Simulation summary

Compound & Case & Functional & Remark & Result \\
\hline
amorphous Al$_{2}$O$_{3}$ with 7.2 OH groups/nm² & surface O atom (bonded to 3 Al, and to Al of the adsorbate; 1.6 Å below the adsorbate-free surface's top heavy atom) beside reacted AlMe3 (split into C2H6Al (on O) and CH3 (on Al)), adsorbed at an areal density of 0.90/nm² & HSE06 ΔSCF on r2SCAN+rVV10 geometries & its lab check passed, but had no case like this; one small patch, and a learned potential made the glass; the surface is metastable, as it has a lower form; other products may be lower & O 1s binding energy (referenced to the vacuum level of the adsorbate-free surface, calibrated to one measured line) 536.17 eV; O 1s chemical shift referenced to the substrate's own O 1s line 0.18 eV \\
α-cristobalite SiO$_{2}$(101) with 4.9 Q³ silanols/nm² & surface O atom (bonded to Si, and to Zr of the adsorbate; 0.4 Å below the adsorbate-free surface's top heavy atom) beside the adsorbed product of the step O-H* + Zr(NEtMe)4 → O-Zr(NEtMe)3* + HNEtMe, adsorbed at an areal density of 0.61/nm² & HSE06 ΔSCF on r2SCAN+rVV10 geometries & its lab check passed, but had no case like this; the product may have lower forms & O 1s binding energy (referenced to the vacuum level of the adsorbate-free surface, calibrated to one measured line) 536.18 eV; O 1s chemical shift referenced to the substrate's own O 1s line -1.77 eV \\
bare monoclinic HfO2(-111) & surface O atom (bonded to 3 Hf, and to Hf of the adsorbate; 0.4 Å below the adsorbate-free surface's top heavy atom) beside intact adsorbed Hf(NMe2)4, coverage 0.76 per nm² & PBEsol ΔSCF on r2SCAN+rVV10 geometries & its lab check passed, but had no case like this & O 1s binding energy (referenced to the vacuum level of the adsorbate-free surface, calibrated to one measured line) 535.44 eV; O 1s chemical shift referenced to the substrate's own O 1s line -0.21 eV \\
bare Cu(111) & O atom (in CO; bonded to C) of reacted tricarbonyl(1,3-cyclohexadiene)ruthenium (split into C8H8O2Ru (on Cu) and CO (on Cu)), coverage 1.14 per nm² & RPBE ΔSCF on r2SCAN+rVV10 geometries & its lab check passed, but had no case like this; other products may be lower & O 1s binding energy (referenced to the Fermi level, calibrated to one measured line) 531.37 eV \\